DFT results

Task: estimate the r2SCAN result for the (101) SmIrSb surface (Pnma).
Answer: surface energy γ 1.1 J m⁻²

Q: What does r2SCAN give for the (210) BaIn$_2$As$_2$ surface (P2/m)?
A: The ionization energy is 3.7 eV.